Calculated properties

Formula & Theory & Shortest adsorbate-to-substrate N–Mo bond distance [Å] & Longest carbon-hydrogen bond length in the adsorbate [Å] & r(C–N) within the adsorbate [Å] \\
\hline
N(CH₃)₂* on Mo(110) & rev-vdW-DF2 & 2.20 & 1.11 & 1.48 \\